With PBEsol ΔSCF on r2SCAN+rVV10 geometries, we obtain for a surface W atom (bonded to 10 W, and to O of the adsorbate; 0.1 Å above the adsorbate-free surface's top heavy atom; one of 3 alike) beside reacted Si(nPr)(OMe)3 (split into C5H13O2Si (on W) and CH3O (on W)) on W(110) (clean surface) (coverage 0.67 × 10¹⁴ cm⁻²) (remark: its lab check passed, but had no case like this; other products may be lower) an EB(W 4f7/2) (EF = 0, calibrated to one experimental line) of 31.43 eV and a W 4f7/2 CLS relative to the substrate component of 0.04 eV.